Calculated properties

GaAlN2 [Cm], neutral Ga-on-Al antisite (site 3 of 3), 48-atom cell, from the pure elements; r²SCAN+D3(BJ)-ATM; defect formation energy: 1.96 eV
thortveitite-type Mg2As2O7 [C2/m]; HSE; theoretical band gap: 4.86 eV
AgO [P42/mmc], B substituting for O, under -0.8% of biaxial strain in the (001) plane, 12.5% B; GGA-PBEsol (remark: doubtful: the average over energy may be far from the value at the Fermi level itself, and can even change the other way); electronic DOS in a window of about ±0.4 eV centered on the Fermi energy: 0.408 states/eV per atom
(100) O'3-sodium nickel oxide surface [C2/m], t_film = 10.1 Å; optB88-vdW; ionization potential (IP): 5.41 eV